Simulation summary

HfBr4 adsorbed on amorphous SiO2 with 4.1 F per nm², not dissociated, surface concentration 0.69E14 cm-2 by r²SCAN+rVV10 (remark: not checked against measurements; one small patch, and a learned potential made the glass; the surface is metastable, as it has a lower form) → adsorption energy E_ads (negative = exothermic) -0.58 eV